Formula & Symmetry & System & Method & Remark & Result \\
\hline
monoclinic Ga$_{2}$O$_{3}$ & - & Al$_{Ga}$–V$_{O}$ complex, O site: 3-fold Ga coordination, mean distance 1.91 Å, Ga site: 6-fold O coordination, mean distance 2.00 Å, net moment 1 μB (q = +1) and 0 μB (q = 0), metastable geometry for q = 0 & DD-r2SCAN + one-dimensional multiphonon theory with HSE06 coupling & one charge is never the lowest (negative U); the pair isn't bound at some charges; one vibration describes it poorly; the host also self-traps holes; such values missed their lab check badly, and real capture can be far faster & hole trapping cross-section at 300 K, direct multiphonon mechanism, trap charge 0 before capture 1.1e-20 cm² \\
amorphous In-Ga-Zn oxide (In:Ga:Zn = 1:3:2) & - & O atom (neighbours Ga at 1.81 Å (which has 4 O), Zn at 1.93 Å (4 O), Zn at 1.95 Å (4 O); 2.73 Å from the defect) at an O vacancy with one H 3.6 Å away (charge -1; as H on metal; the missing O was bonded to 1 Ga and 3 Zn; the metals nearest to the vacant site are Zn at 1.2 Å, Ga at 1.6 Å, Zn at 2.4 Å, Ga at 3.0 Å and Ga at 3.5 Å) & LAK on r2SCAN geometries & such values missed their lab check; a learned potential made the glass; metals trap two of the electrons, and in HSE06 such forms are almost never as stable as charge +1 & ¹⁷O quadrupolar coupling constant C_Q 5.12 MHz; quadrupolar asymmetry parameter η$_{Q}$ 0.16 \\
4H-SiC & P63mc & Sc on Si's site next to interstitial C, on the quasi-cubic site of Si, net spin 0 μB at charge +3 and 1 μB at charge +2 & HSE06 + one-dimensional multiphonon theory & the same atoms are lower as another defect; one charge is never the lowest (negative U); an unsure charge correction; the repulsion is overstated; such values missed their lab check badly, and real capture can be far faster & hole trapping cross-section at 300 K, direct multiphonon mechanism, trap charge +2 before capture 1.1e-20 cm²; hole trapping cross-section at 150 K, direct multiphonon mechanism, trap charge +2 before capture 4.3e-22 cm²; hole trapping cross-section at 450 K, direct multiphonon mechanism, trap charge +2 before capture 4.7e-20 cm²; direct multiphonon rate coefficient for hole capture at T = 300 K into the defect with initial charge q = +2 1e-13 cm³/s; E$_{a}$(σ$_{p}$) near 300 K, q = +2 before capture 0.10 eV \\
diffusion of the interstitial Cl along the Σ7 (21-30) twin boundary in WC-type TaN & - & - & PBEsol & not checked against measurements; a path might leave an antisite behind & ΔE$_{m}$ ([4$\bar{5}$10]) 6.43 eV \\
2H-WSe$_{2}$ & P6$_{3}$/mmc, hexagonal & N$_{Se}$–P$_{Se}$ complex, 2H polytype, at the measured lattice, charge 0, C1 symmetry, local vibrational mode: the 3rd highest of 7 & PBEsol & - & harmonic frequency 564 cm^-1 \\
ordered Hf$_{0.5}$Zr$_{0.5}$O$_{2}$ & Pc, monoclinic & F$_{O}$–Y$_{Hf}$ complex, polar orthorhombic phase, Hf and Zr in alternate (001) planes, charge -1, spin 1/2, on the O site with 1 Hf and 2 Zr at a mean 2.11 Å, about C1 symmetry, nucleus: Hf with 7 O at 2.05 to 2.25 Å, 3.23 Å from the atom with the most spin & DD-PBE0 on HSE06 geometries & this charge is never the stable one & local spin population from Voronoi analysis 0.088 electrons \\
the gas-phase ligand exchange Nb(CH3)3Cl2 + Zn(C2H5)2 → Nb(C2H5)(CH3)2Cl2 + Zn(C2H5)(CH3) & - & - & PW6B95-D3(BJ)//ωB97X-D3(BJ) & not checked against measurements; a lower saddle may exist & ΔH‡(298 K) relative to separated reactants on the singlet surface 11.3 kJ mol⁻¹ \\
amorphous In-Zn-O with In:Zn = 2:1 & - & In atom (with a share of the trapped electrons; neighbours O at 2.13, 2.13 and 2.33 Å; H at 2.24 Å; nearest metal In at 2.73 Å; 1.71 Å from the defect) at an O vacancy holding one H (charge -1; as H on metal; the missing O was bonded to 3 In; nearest metals In at 1.7 Å, In at 2.3 Å, In at 2.5 Å, In at 3.0 Å and In at 3.0 Å) & LAK on r2SCAN geometries & such values missed their lab check, which had only other elements; a learned potential made the glass; the structure isn't a minimum in HSE06; it may ionize in a larger cell; metals trap two of the electrons, and in HSE06 such forms are almost never as stable as charge +1 & ¹¹⁵In C_Q -365 MHz; quadrupolar asymmetry parameter η$_{Q}$ 0.49 \\
anatase TiO$_{2}$(001) hydroxylated to 4.7 terminal OH groups/nm² & - & Ti atom (in Cl3Ti; bonded to 3 Cl, and to 2 O of the surface) of the adsorbed product of the step O-H* + TiCl4 → O-TiCl3* + HCl, surface coverage 0.78 nm⁻² & HSE06 ΔSCF on r2SCAN+rVV10 geometries & its lab check passed, but had no case like this; the real surface's full reconstruction is left out; the product may have lower forms; less sure for a transition metal in a compound & Ti 2p3/2 relative binding energy (substrate line set to zero) -0.65 eV \\
P at the Ir(111)/TiN(001) coincidence interface & - & solute at its lowest-energy site, one per 1.02 nm², with TiN strained 3.6% and 0.3% to fit a 16:11 surface-cell match at 4.3° rotation & r2SCAN & an idealized interface, with no sites tried inside the TiN & shortest P-Ir distance from the solute 2.36 Å; shortest P-Ti distance from the solute 2.96 Å; shortest P-N distance from the solute 3.08 Å; Bader charge of solute P 0.10 e; P solute Voronoi volume 13.7 Å3 \\
Si dangling bond (backed by three C) with added OH near the interface of Al2O3 on 4H-SiC(0001) & - & 0.9 Å inside 4H-SiC from interface 1, Al$_{2}$O$_{3}$/4H-SiC on the (0001) Si face & HSE06 & one site in one model; shallow levels aren't counted; a lower structure may be missing; the passivant also bonds to other atoms; its depth differs with its charge & stable charge state q for all Fermi levels in the 4H-SiC gap 0.00 e \\
hydroxylated monoclinic HfO2(-111), with 2.3 terminal OH, 2.3 bridging OH and 2.3 H2O per nm² & - & surface O atom (bonded to H and Hf, and to Sn of the adsorbate; 0.1 Å below the adsorbate-free surface's top heavy atom; one of 2 alike) beside the adsorbed product of the step O-H* + Sn(NMe2)4 → O-Sn(NMe2)3* + HNMe2, coverage 0.76 per nm² & r2SCAN+rVV10 & the product may have lower forms & O-H bond distance 0.96 Å; O-Hf bond distance 2.14 Å; substrate–adsorbate bond distance d(O–Sn) 2.12 Å \\
aqueous reaction with reactants H$_{2}$O and Zn(OH)(SeH)(H$_{2}$O)$_{2}$ and products Zn(OH)$_{2}$(H$_{2}$O)$_{2}$ and SeH$_{2}$ & - & undissociated species, c = 1 mol/L, pure H2O as implicit solvent only & PBE0-D3(BJ)/SMD//B3LYP-D4 & checked against only a few measurements & G(products) − G(reactants) at 25 °C 70.3 kJ mol⁻¹ \\
P on In's site near the interface of Al2O3 on In-terminated InP(001) & - & 8.6 Å into the InP from interface 2, the lower cation-terminated (001) face of InP against Al2O3, at a site bonded to 4 P & HSE06 & one site in one model; this method missed its lab check & isotropic P$\bar{3}$1 hyperfine coupling of the atom with the most spin at charge state -1 1463.6 MHz \\
adsorbed Ru(PF$_{3}$) on the mixed Ru/Si-terminated (110) surface of CsCl-type RuSi with a precoverage of 6.2 P atoms per nm² & - & 0.97 nm² surface supercell & optB88-vdW//rev-vdW-DF2 & the same calculation in rev-vdW-DF2 missed its lab check on clean surfaces & ΔE$_{f}$ [Ru(s), HF(g), PH$_{3}$(g), H$_{2}$(g) reference] -2.45 eV; E$_{ads}$ − E$_{ads}$(clean surface), positive if weaker -1.01 eV \\
oxygen vacancy (V_O) close to the interface between amorphous Al$_{2}$O$_{3}$ and amorphous SiO$_{2}$ & - & 0.5 Å into the a-SiO$_{2}$ from interface 1 & TASK & one site in one model; the defect moves or rebonds away from this site; the same calculation in HSE06 missed its lab check & defect level (0/-2) above E$_{V}$ of a-Al$_{2}$O$_{3}$ 5.09 eV \\
gaseous ZnEt(NHtBu) & - & name: (tert-butylamido)(ethyl)zinc & G0W0@ωB97X-D3(BJ)//ωB97X-D3(BJ) & not checked against measurements & negative of the energy of occupied level 14 relative to vacuum, counted from the highest, degenerate levels grouped 14.9 eV; negative of the energy of occupied level 15 relative to vacuum, counted from the highest, degenerate levels grouped 15.2 eV; negative of the energy of occupied level 16 relative to vacuum, counted from the highest, degenerate levels grouped 15.6 eV; negative of the energy of occupied level 17 relative to vacuum, counted from the highest, degenerate levels grouped 16.5 eV; negative of the energy of occupied level 18 relative to vacuum, counted from the highest, degenerate levels grouped 16.5 eV; negative of the energy of occupied level 19 relative to vacuum, counted from the highest, degenerate levels grouped 16.5 eV \\
reaction Rh(CH2CHCH2)(CO)2* → Rh(CO)2* + CH2CHCH2* on Si-terminated MnP-type RhSi(011) (axes b < a < c) precovered with 7.6 CH3 per nm² & - & 1.58 nm² surface supercell & harmonic transition-state theory on r2SCAN+rVV10//rev-vdW-DF2 & the same calculation in rev-vdW-DF2 missed its lab check on clean surfaces' barriers; the saddle has no imaginary mode on a rigid slab; the layer rearranges into a higher form than its reference, and a lower one may exist; the search may have missed a lower arrangement of the layer; may be too fast, as any rise to the separated fragments isn't counted & log10(reaction probability per collision from the gas) at 300 °C, site blocking by the layer ignored -1.2 \\
bare (1$\bar{1}$02) surface of α-Al$_{2}$O$_{3}$ & - & N atom (bonded to 2 H and C, and to Al of the surface; donating an H bond to O) of intact adsorbed aniline, surface coverage 0.82 nm⁻² & HSE06 ΔSCF on r2SCAN+rVV10 geometries & - & N 1s binding energy (referenced to the vacuum level of the adsorbate-free surface, calibrated to one measured line) 405.89 eV \\
clean Au(111) & - & ordered monolayer of the phosphonic acid C4H11O3P (R-PO(OH)2 → RPO3* + H2, R = butyl) & optB88-vdW on rev-vdW-DF2 geometries & not checked against measurements; without the herringbone reconstruction; a small difference, which magnifies errors & grafting energy per additional molecule between grafting densities of 3.43 and 3.92 nm⁻² (negative = favourable) 1.4 eV; grafting energy per additional molecule between grafting densities of 3.92 and 4.58 nm⁻² (negative = favourable) 0.9 eV \\
amorphous 1:1:4 indium-gallium-zinc oxide & - & O atom (bonded to 4 Zn; 3.24 Å from the defect) at an O vacancy (charge 0; the missing O was bonded to 4 Zn; nearest metals Zn at 1.6 Å, Zn at 1.7 Å, Zn at 1.8 Å, Zn at 1.8 Å and Ga at 3.5 Å) & r2SCAN & such values missed their lab check; a learned potential made the glass & ¹⁷O quadrupolar coupling constant C_Q 2.26 MHz; quadrupolar asymmetry parameter η$_{Q}$ 0.57 \\
Ru & Fm$\bar{3}$m, cubic & uniaxial tension along [100] superimposed on a constant hydrostatic pressure of 8 GPa, other stress components relaxed, stress and strain relative to the hydrostatic state & RPBE & past the first instability in r2SCAN & true stress σ at a tensile strain of 25% 49.2 GPa; true stress σ at a tensile strain of 27.5% 49.1 GPa; true stress σ at a tensile strain of 30% 48.9 GPa; true stress σ at a tensile strain of 32.5% 47.5 GPa \\
the aqueous cleavage of the Si-N bond of Si(NH2)2(OH)-NHSiH3 (a cluster model of silicon nitride) by water & - & 4 further explicit waters, in pure water, associative path & ωB97M-V/SMD//B3LYP-D4 & this method missed its lab check & Gibbs free energy change for forming the third intermediate (adduct) from the isolated reactants at 25 °C 30.4 kJ mol⁻¹; ΔG$_{IM4}$ relative to the sum of the isolated reactants (adduct, T = 25 °C) 18.5 kJ mol⁻¹; Gibbs free energy of the fifth transition state (Si–N bond cleavage) relative to the separated reactants at 25 °C 24.6 kJ mol⁻¹; free energy of the product complex with respect to the isolated reactants at 25 °C -41.0 kJ mol⁻¹ \\
gas-phase dissociative ionization e⁻ + AsMe2(tBu) → AsMe2⁺ + tBu + 2 e⁻ & - & - & PBE0-D3(BJ)//ωB97X-D3(BJ) & not checked against measurements & thermodynamic threshold (T = 0 K) 10.16 eV \\
AlH$_{2}$(N(CH$_{3}$)$_{3}$) on RuAl(110), mixed Al/Ru termination & - & - & rev-vdW-DF2 & this method missed its lab check & ΔE$_{f}$ [Al(s), CH$_{4}$(g), NH$_{3}$(g), H$_{2}$(g) reference] -0.78 eV \\
amorphous 1:4:1 indium-gallium-zinc oxide & - & O atom (neighbours Ga at 1.82 Å (which has 4 O), Zn at 2.00 Å (4 O), In at 2.12 Å (6 O)), quenched sample no. 6, free of defects, convolved with a 1 eV broadening function, energies calibrated on the observed peak of ZnO & r2SCAN with a full core hole & such values missed their lab check; a learned potential made the glass & O K-edge absorption onset at a cross section of 0.25 Mb 531.54 eV; center of mass of the O K-edge XAS spectrum between 528 and 548 eV 538.56 eV; O K-edge XANES peak energy (peak 1 of 3) 534.2 eV; energy of the 2nd of 3 maxima in the oxygen K-edge X-ray absorption spectrum 538.1 eV; energy of the 3rd of 3 absorption maxima at the oxygen K edge 545.4 eV \\
hexagonal La$_{2}$O$_{3}$ & P$\bar{3}$m1, trigonal & Y$_{La}$–V$_{O}$ complex, 0 charge state, on the 6-fold coordinated O site (O–La = 2.73 Å) & r2SCAN & leaves out electrons in basins with no nucleus & average partial charge from Bader analysis of 2 oxygen atoms 2.3 Å away from the defect center -1.40 e; average partial charge from Bader analysis of 4 lanthanum atoms 3.1 Å away from the defect center 1.94 e; average partial charge from Bader analysis of 2 oxygen atoms 3.1 Å away from the defect center -1.45 e; q$_{Bader}$(O) for one atom 3.2 Å from the defect center -1.37 e; q$_{Bader}$(O) for one atom 3.3 Å from the defect center -1.38 e; q$_{Bader}$(O) for one atom 3.6 Å from the defect center -1.39 e \\
wurtzite-type AlN with calcium substituted on 8.33% and hafnium on 8.33% of the cation sites & - & (0001) film, -1% biaxial strain, one Al$_{40}$Ca$_{4}$Hf$_{4}$N$_{48}$ SQS, lowest-barrier unconstrained switching path found, 48 f.u. & HSE06 on r2SCAN+rVV10 geometries & not checked against measurements & energy barrier for polarization reversal 71.6 meV per formula unit \\
clean Si(100)-p(2×2) (buckled dimers) + 8.5 F/nm² & - & one impact of a neutral 25 eV Ar atom, incident at 0° to the surface normal, trajectory 0.78 Å from F (height 1.4 Å above the top) and 0.24 Å from Si (depth 0.1 Å below the top), 0 K slab & RPBE on r2SCAN geometries & not checked against measurements; one trajectory, not a mean & reaction energy for initial slab + free projectile → relaxed slab + outgoing species at rest 6.06 eV \\
hexagonal GeO$_{2}$ & - & Al$_{Ge}$–Y$_{Ge}$ complex, charge -1, spin 1/2, about C1 symmetry, nucleus: O with 1 Ge at 1.71 Å and 1 Al at 1.72 Å, 2.62 Å from the atom with the most spin & PBEsol on HSE06 geometries & - & ¹⁷O Fermi contact term -5.92 MHz; ¹⁷O anisotropic HFCC A$_{aniso}$ (A∥ = A$_{iso}$ + 2A_aniso) -20.6 MHz; oxygen-17 quadrupole coupling constant (QCC) -4.80 MHz; local spin population from Voronoi analysis 0.130 electrons \\
gas-phase reaction Ti(CH$_{3}$O)F$_{3}$ + CH$_{3}$OH → Ti(CH$_{3}$O)$_{2}$F$_{2}$ + HF & - & - & ωB97X-D3(BJ) & - & length of the first reactant's titanium–fluorine bond undergoing reaction 1.76 Å; Ti-F Mayer BO (reacting bond, reactant 1) 0.93; q$_{Hirshfeld}$(Ti) in the first reactant 0.78 e; second reactant's reacting H–O bond length 0.96 Å; second-reactant Mayer bond order for the H–O bond that undergoes reaction 0.98 \\
diamond (C) & - & Ca$_{C}$ defect, neutral defects at 1e20 cm⁻³ & HSE06 (partly with r2SCAN force constants) + T-matrix and Boltzmann transport & the same calculation in r2SCAN missed its lab check; rough, as its electronic state depends on the k-points & κ$_{lat}$(200 K) 1040 W m⁻¹ K⁻¹; κ$_{lat}$(400 K) 461 W m⁻¹ K⁻¹; κ$_{lat}$(600 K) 395 W m⁻¹ K⁻¹ \\